DFT results

Calculations on P on S's site in Cd4ZnS5 (space group R3m) with r2SCAN, against HSE06's band edges yield a defect's donor level, below the conduction-band bottom of 1.36 eV, a defect's deepest level, from the nearer band edge of 0.84 eV, a defect's acceptor level, above the valence-band top of 0.84 eV, a defect's classical barrier to capture of 0.60 eV and a peak energy of the acceptor's emission of 0.97 eV. Calculations on Bi on Ge's site in GaGeO3 (space group P-31m) with r2SCAN, against HSE06's band edges yield a defect's donor level, below the conduction-band bottom of 1.00 eV, a defect's acceptor level, above the valence-band top of 2.92 eV, a defect's deepest level, from the nearer band edge of 1.00 eV, a peak of the defect's emission of 1.85 eV and a defect's classical barrier to capture of 0.95 eV. With r2SCAN+rVV10, against HSE06's band edges, we obtain for the point defect Ge(Mg) in As₄CdGe₂Mg (space group I-4) a defect's donor level, below the conduction-band bottom of 0.24 eV and a defect's deepest level, from the nearer band edge of 0.42 eV. Calculations on interstitial S in ZnHfN2 (space group P3m1) with r2SCAN, against HSE06's band edges yield a defect's donor level, below the conduction-band bottom of 2.49 eV. Calculations on interstitial Cu in ZrO2 (space group Pca21) with r2SCAN, against HSE06's band edges yield a defect's donor level, below the conduction-band bottom of 1.09 eV, a defect's deepest level, from the nearer band edge of 2.02 eV and a defect's acceptor level, above the valence-band top of 4.40 eV. With r2SCAN, against HSE06's band edges, we obtain for the point defect Pᵢ in sinoite (N₂OSi₂) a defect's donor level, below the conduction-band bottom of 4.11 eV, a defect's acceptor level, above the valence-band top of 3.46 eV and a defect's deepest level, from the nearer band edge of 3.14 eV. Calculations on the point defect Znᵢ in mercury cadmium telluride (HgCdTe₂) (space group P-4m2) with a hydrogen-like model (on r2SCAN+rVV10's band mass) (remark: a hydrogen-like estimate) yield a defect's donor level, below the conduction-band bottom of 0.00 eV and a defect's deepest level, from the nearer band edge of 0.01 eV. With a hydrogen-like model (on r2SCAN's band mass), we obtain for the point defect Liᵢ in tetragonal HfO₃Sr (space group I4/mcm) (remark: a hydrogen-like estimate) a defect's donor level, below the conduction-band bottom of 0.01 eV and a defect's deepest level, from the nearer band edge of 0.01 eV. Calculations on the point defect Sᵢ in strontium hafnium oxide (Sr₄HfO₆) (space group R-3c) with r2SCAN, against HSE06's band edges yield a defect's donor level, below the conduction-band bottom of 3.38 eV, a defect's acceptor level, above the valence-band top of 3.53 eV and a defect's deepest level, from the nearer band edge of 1.99 eV. Calculations on the point defect Cu(Mg) in magnesium zinc oxide (MgZn₇O₈) (space group P3m1) with r2SCAN, against HSE06's band edges yield a defect's donor level, below the conduction-band bottom of 1.81 eV, a defect's acceptor level, above the valence-band top of 2.64 eV and a defect's deepest level, from the nearer band edge of 1.00 eV. Calculations on interstitial H in ErVO4 (space group I41/a) with r2SCAN, against HSE06's band edges (remark: 4f levels left out) yield a defect's donor level, below the conduction-band bottom of 1.26 eV, a defect's deepest level, from the nearer band edge of 1.26 eV and a formation energy of interstitial H⁺ at the valence-band top, from H2 gas of -1.73 eV. Calculations on the point defect Oᵢ in aluminum tantalum oxide (AlTaO₄) (space group Pbcn) with r2SCAN, against HSE06's band edges yield a defect's donor level, below the conduction-band bottom of 3.75 eV, a defect's acceptor level, above the valence-band top of 3.22 eV and a defect's deepest level, from the nearer band edge of 1.73 eV.